{"formula": "Tl2LiInCl6", "sg": "P-3m1, trigonal", "case": "4 GPa", "xc": "GGA-PBE", "V/N [Å^3/atom]": 23.6}
{"formula": "Cd2SnSiN4", "sg": "Pc", "xc": "LAK", "CBM effective mass [m₀]": 0.17}
{"formula": "DyY", "sg": "P-6m2, hexagonal", "xc": "PET-OMat-S (machine-learned potential)", "Hill shear modulus [GPa]": 20.13, "modulus of elasticity (Hill average) [GPa]": 50.84, "elastic stiffness constant C11 [GPa]": 60.40, "elastic stiffness constant C12 [GPa]": 18.43, "elastic stiffness constant C13 [GPa]": 24.80, "elastic stiffness constant C33 [GPa]": 66.26}
{"formula": "L12 LaSn3", "sg": "Pm-3m", "xc": "DFT-LDA", "remark": "doubtful", "density of states within about 0.2 eV of the Fermi energy [states/eV per atom]": 0.579, "avg. Fermi velocity vF [10⁵ m/s]": 6.321}